Computed values

Compound; Functional; Energy of segregation from the bulk [eV]
sulfur incorporated in the film on the silicon site surrounded by 6 titanium and 3 silicon atoms (site 6) in sample 1 of silicon contacted with amorphous Ti0.50Si0.50; PET-MAD (a learned potential, unrelaxed); -0.564
antimony incorporated in the film on the silicon site surrounded by 3 titanium and 3 silicon atoms (site 1) in sample 14 of silicon contacted with amorphous Ti0.50Si0.50; PET-MAD (a learned potential, unrelaxed); 0.796